First-principles data

When orthorhombic Y3ThCoC3 in Imm2 is calculated with PBEsol, at 300 K with vibrations, the atomic volume at 300 K with phonon contributions (PBEsol) is 18.06 Å^3/atom.
When tetragonal LiAlSiS4 in I-4 is calculated with r2SCAN, of the electrons alone, at long wavelengths, the refr. index is 2.057 and the optical birefringence is 0.026.
We ran r2SCAN+rVV10 on rhombohedral YInS2 in R-3m and found that its atomic volume is 25.3 Å^3/atom.
We ran r2SCAN+rVV10 on rhombohedral KNa2Cu3P2 in R-3m and found that its highest value of the Brillouin figure n⁷p²/(ρv) is 11826.6 10⁻⁹ m² s/kg, its pressure derivative of the average refractive index (dn/dP) is 67.38 10⁻³ per GPa, its maximum stress-optic coefficient is 59.53 per TPa and its maximum acousto-optical figure of merit n⁶p²/(ρv³) for longitudinal sound waves is 393.4 10⁻¹⁵ s³/kg.
We ran r2SCAN on tetragonal Th2Pb in I4/mcm and found that its ΔH_f is -0.36 eV per atom.
We ran phonons alone in r2SCAN, at 300 K on cubic Y4P3 in Pm-3m and found that its electronic mean free path ℓ at T = 300 K calculated with r²SCAN is 5.6 nm.
We ran r2SCAN on rhombohedral Mg2Ni2H3 in R-3m and found that its computed energy band gap is 0.00 eV.
When Ag2Te (P21/c) is measured, the band gap is 0.03 eV (p-type sample, from transport analysis assuming acoustic phonon scattering (r = 0)) and the density is 8.405 g/cm³ (hessite, III, monoclinic, 298 K, X-ray density). When monoclinic Ag2Te in P21/c is calculated with HSE06, the computed min. direct gap is 0.74 eV, the computed E_g^SOC is 0.69 eV, the calculated density is 7.23 g/cm³ and the decomposition energy (negative if stable) is -81 meV atom⁻¹.